Calculated properties

formula  space group  system  functional  remark  result  measured
Ti₂GeN  R3̄m, No. 166  -  vdW-DF3-opt2  -  D(E) averaged from about 0.2 eV below to about 0.2 eV above E_F 0.632 states/eV per atom; ⟨v_F⟩ 4.005 10⁵ m/s  -
Sc₃NiCu₂  Cmmm, No. 65  (001) in-plane biaxial strain of +3%  DFT (LDA)  -  D(E) averaged from about 0.2 eV below to about 0.2 eV above E_F 0.747 states/eV per atom  -
V3Ru  Immm  -  HSEsol+SOC  -  D(E) averaged from about 0.2 eV below to about 0.2 eV above E_F 0.455 states/eV per atom; ⟨v_F⟩ 5.423 10⁵ m/s  -
CuBi₂CrO₆  C2/m, No. 12  -  PBEsol+SOC  -  D(E) averaged from about 0.2 eV below to about 0.2 eV above E_F 0.515 states/eV per atom; maximum atom-resolved spin moment 1.937 μB; magnitude of the largest atomic orbital magnetic moment 0.035 μB  -
Mo₂ZrS₃Te₃  P3m1, No. 156  -  DFT (LDA)  -  D(E) averaged from about 0.2 eV below to about 0.2 eV above E_F 0.464 states/eV per atom  -
MgCu₂In  P4/mmm, No. 123  -  r2SCAN+SOC  -  D(E) averaged from about 0.2 eV below to about 0.2 eV above E_F 0.257 states/eV per atom; ⟨v_F⟩ 10.74 10⁵ m/s  -
Pb₅Si₃  Amm2, No. 38  -  TASK  -  D(E) averaged from about 0.2 eV below to about 0.2 eV above E_F 0.387 states/eV per atom  -
ZrInSeS  R3m, No. 160  -  DFT (PBEsol)  -  D(E) averaged from about 0.2 eV below to about 0.2 eV above E_F 0.449 states/eV per atom; ⟨v_F⟩ 4.567 10⁵ m/s; Voigt–Reuss–Hill shear modulus 23.28 GPa; Hill-averaged Young's modulus 59.14 GPa; C11 100.2 GPa; C12 32.48 GPa  -
MnAu₄  I4/m, No. 87  in the TiAu₄ lattice  WC  -  D(E) averaged from about 0.2 eV below to about 0.2 eV above E_F 0.321 states/eV per atom; electron spin polarization in an energy window around E_F -6.39 %; maximum atom-resolved spin moment 4.037 μB  unstrained MnAu4 (I4/m): ordered moment 4.15 μB (for Mn, ordered alloy)
Fe₃CoB₂  Fmm2, No. 42  -  optB86b-vdW  -  D(E) averaged from about 0.2 eV below to about 0.2 eV above E_F 0.775 states/eV per atom; electron spin polarization in an energy window around E_F -14.88 %; maximum atom-resolved spin moment 1.954 μB  -
In2GaAsBi2  Cm  on the lattice of In2GaAsSb2  PBEsol+D3(BJ)  -  D(E) averaged from about 0.2 eV below to about 0.2 eV above E_F 0.395 states/eV per atom  -
CoMoN₂  P6₃mc, No. 186  -  DFT (LDA)  -  D(E) averaged from about 0.2 eV below to about 0.2 eV above E_F 0.649 states/eV per atom; electron spin polarization in an energy window around E_F -40.78 %; maximum atom-resolved spin moment 0.661 μB  -
Pb₂TeSe₆  C2/m, No. 12  -  r2SCAN+rVV10  doubtful  D(E) averaged from about 0.2 eV below to about 0.2 eV above E_F 0.153 states/eV per atom  -
NiCu  P6̄m2, No. 187  in the PdCu lattice  DFT (r2SCAN)  -  D(E) averaged from about 0.2 eV below to about 0.2 eV above E_F 0.942 states/eV per atom; ⟨v_F⟩ 3.849 10⁵ m/s; electron spin polarization in an energy window around E_F -62.26 %; maximum atom-resolved spin moment 0.692 μB; unscreened plasma energy averaged over polarisation directions 6.336 eV; in-plane Drude plasma frequency 6.250 eV  -
CuAsS  P3̄m1, No. 164  -  DFT (LDA)  -  D(E) averaged from about 0.2 eV below to about 0.2 eV above E_F 0.266 states/eV per atom  -
BaSc₂Y  P4/mmm, No. 123  -  r2SCAN+SOC  -  D(E) averaged from about 0.2 eV below to about 0.2 eV above E_F 1.960 states/eV per atom; ⟨v_F⟩ 1.827 10⁵ m/s  -